Computed values

r²SCAN gives RuAl (CsCl structure) Σ3 (111)[1-10] STGB containing Zn substituted for Ru (solute coverage 3.24 atoms/nm²) a shortest Zn–Ru interatomic distance of 2.46 Å, a shortest Zn–Al interatomic distance of 2.55 Å, a Bader charge on the zinc solute of -0.49 e and a segregation-induced normal expansion of the grain boundary, relative to the undecorated boundary of 0.05 Å.